Calculated properties

compound & symmetry & method & remark & theoretical band gap in the presence of spin-orbit coupling [eV] \\
\hline
Sc8SnSb5 & I-4 & r2SCAN meta-GGA & - & 0.00 \\
PtRh₃Ni₂ & C2/m & r2SCAN meta-GGA & - & 0.00 \\
GaPd₂Te₃ & P3̄m1 & HSE06 hybrid DFT & - & 0.00 \\
Hf4CoCu & P4/mmm & r2SCAN meta-GGA & - & 0.00 \\
LaIr2SnSb & P4/nmm & HSE06 hybrid DFT & - & 0.00 \\
Rb2Sc2Sb2S & I4/mmm & HSE06 hybrid DFT & - & 0.00 \\
Pt₃Y₂GeSi₄ & P4̄m2 & r2SCAN meta-GGA & - & 0.00 \\
AuNiBa₄ & C2/c & r2SCAN meta-GGA & - & 0.00 \\
AuPdBa₅ & C2/c & r2SCAN meta-GGA & - & 0.00 \\
BiSm₃Rb₄Se₈ & R3̄m & HSE06 hybrid DFT & 4f levels left out & 2.57 \\
Hg3Bi4Sb2 & P-1 & HSE06 hybrid DFT & - & 0.00 \\
Cu6Au5Ge & Immm & r2SCAN meta-GGA & - & 0.00 \\